First-principles data

Zn2Pd9Pt [P4/mmm]; r2SCAN meta-GGA; density of states within about 0.4 eV of the Fermi level: 1.049 states/eV per atom
Sr3Si5 [P31m]; TASK; density of states within about 0.4 eV of the Fermi level: 0.223 states/eV per atom